| formula | space group | system | functional | remark | result |
|---|---|---|---|---|---|
| Au1 Bi1 Ca1 | P6$_3$mc, no. 186 | +3% biaxial strain parallel to (0001), zero out-of-plane strain | r2SCAN meta-GGA | - | density of states within about 0.2 eV of the Fermi energy 0.118 states/eV per atom; strain energy 21.23 meV atom⁻¹; average in-plane normal stress (+ tensile, − compressive) 3.961 GPa |
| sodium metaantimonate | Cmcm, no. 63 | ε = +2% along [010], all other strain components zero | LAK | doubtful | orientationally averaged effective hole mass (harmonic average) 1.502 m_e |
| Y3Au2Ag3 | P-62m | +2% uniaxial strain along [11-20] | r2SCAN meta-GGA | - | density of states within about 0.2 eV of the Fermi energy 0.546 states/eV per atom; strain energy 2.209 meV atom⁻¹; uniaxial tensile stress (negative in compression) 1.571 GPa |
| Ba2 La1 O6 Ru1 | R$\bar{3}$, no. 148 | uniaxially strained by +1.6% along [1$\bar{1}$00] | DFT (PBEsol) | - | magnetic moment per atom 0.30 μB/atom |